DFT results

We ran GGA-PBE on Ga2InN3 [R3] and found that its lattice constant a is 5.787 Å and its c-axis lattice parameter is 16.31 Å.

When Co2AlBe [Fm-3m] is calculated with PET-OMat-S (machine-learned potential), the bulk modulus B_0 is 184 GPa.

When MoGeSi [I4mm] is calculated with GGA-PBEsol, the density of electronic states g(E) within roughly 0.4 eV on either side of the Fermi level is 0.180 states/eV per atom.

When a neutral sulfur antisite on the tellurium site (S_{Te}) in Mg4SSe2Te [Cm] (32-site supercell) is calculated with HSE06@PBE, the theoretical widest band gap in the vicinity of the Fermi level is 2.997 eV and the theoretical energy gap between occupied and unoccupied states is 2.997 eV.

We ran PW91 on NiIrGe2 [P21/m] and found that its volume per atom is 15.3 A^3/atom.

When a 2D sheet of GaInS2 [R3m] (1 layer thick) is calculated with r2SCAN+D3(BJ) (remark: doubtful), the E_vac − E_VBM is 6.48 eV.

When Cd4Te3Se [P-43m] is calculated with GGA-PBE, the volumetric mass density is 5.478 g/cm³, the mean nearest-neighbor separation is 2.772 Å, the lattice constant a is 6.513 Å, the average distance between Te and its 4 nearest neighbours is 2.854 Å and the average distance between Se and its 4 nearest neighbours is 2.723 Å.

We ran DFT-LDA on Zn4Se3S [P-43m] and found that its volume per atom is 20.9 A^3/atom.

When the TiZrSi2(100) surface [Pmn21] (thickness t = 7.5 Å) is calculated with GGA-PBE, the density of electronic states g(E) within roughly 0.2 eV on either side of the Fermi level is 0.603 states/eV per atom.

We ran GGA-PBE on the (10-10) surface of δ-AuSn [P63/mmc] (7.6 Å film) and found that its work function Φ is 4.17 eV.

When a neutral Ag vacancy in AgGaSbCl [R3m] (28-atom cell, from the pure elements) is calculated with PET-MAD-S 1.6 (machine-learned potential), the E_f is -0.35 eV.

We ran GGA-PBE on the (11-20) surface of HfSi [P63/mmc] (9.3 Å film) and found that its surface energy γ is 1.66 J/m2.